Ti$_{4}$Nb$_{7}$Mo (I4/mmm) by BEEF-vdW -> near-Fermi-level density of states (DOS, window half-width ≈ 0.4 eV) 1.621 states/eV per atom